L12 Ni3Fe (Pm-3m, #221), gold-for-iron substitution (Au_Fe), 1 in every 8 substituted by PBEsol+SOC → near-Fermi-level density of states (DOS, window half-width ≈ 0.4 eV) 0.903 states/eV per atom, total magnetic moment per cell 34.23 μB, largest on-site spin moment 2.886 μB, maximum magnitude of the site-projected orbital moment 0.056 μB
Nb6MoCr (I4/mmm), Mn substituting for Cr, 1 in 4 by r²SCAN+rVV10 → substitution energy E_sub -0.4 eV
Ba2Ag4Ga3Al (C222, #21), neutral silver vacancy (V_Ag) (site 1 of 3), periodic cell with 30 atoms by HSE06 → near-Fermi-level density of states (DOS, window half-width ≈ 0.4 eV) 0.500 states/eV per atom
HfZrCoSi2 (I-4m2), (100) surface, 7.6 Å film by PBEsol → surface energy 1.8 J/m^2